Task: estimate the r2SCAN+rVV10 result for MnF3 (space group Pm-3m).
Answer: maximum local spin moment 3.566 μB
In experiments on MnF3 (monoclinic, C2/c), the ordered moment is 4 μB (for Mn, 4.2 K).

Q: What does HSE06 give for CeZrPd<sub>2</sub>Sb<sub>2</sub> (space group C2/m, monoclinic) (-3% uniaxial strain along [11-20])?
A: The maximum local spin moment is 0.987 μB.

Q: What does LDA+U give for Hf<sub>2</sub>SnVO<sub>8</sub> (space group Cmm2, orthorhombic)?
A: The maximum local spin moment is 0.995 μB.

Task: estimate the N12 result for Sr<sub>2</sub>MnZnO<sub>2</sub>Se<sub>2</sub> (space group Cm, monoclinic).
Answer: maximum local spin moment 3.865 μB

Q: What does AM05 give for Sc<sub>2</sub>CrAuC (space group P4/mmm, tetragonal) (at 4 GPa) (remark: doubtful: differences from other cells or methods may come from unequal k-meshes, smearings or other settings)?
A: The maximum local spin moment is 1.914 μB.

Q: What does r2SCAN give for CaCoF<sub>6</sub> (space group R-3m, rhombohedral) (on the lattice of BaCoF6)?
A: The maximum local spin moment is 3.472 μB.

Q: What does AK13 give for Sr<sub>3</sub>VO<sub>4</sub> (space group P2/c, monoclinic)?
A: The maximum local spin moment is 2.755 μB.

Q: What does BLYP+SOC give for γ′-TiCo<sub>3</sub> (-2.4% biaxial strain in the (110) plane)?
A: The maximum local spin moment is 0.142 μB and the largest single-atom μ<sub>orb</sub> (magnitude) is 0.010 μB.